1. scheelite-type CaMoO₄, V_O defect: DD-RSH-CAM (remark: further charges may be stable) spectral width of the emission at T = 300 K (e⁻ capture, initial q = +2) 0.82 eV
2. CaAl₂Te₄ (space group P4/nbm), V_Al defect, Wyckoff 2d, x = 0.75, y = 0.25, z = 0.5: r²SCAN+rVV10 with HSE06 band edges (remark: further charges may be stable) N_unpaired (q = +1) 0.00, N_unpaired (q = -1) 0.00, N_unpaired (q = -2) 1, N_unpaired (q = -3) 0.00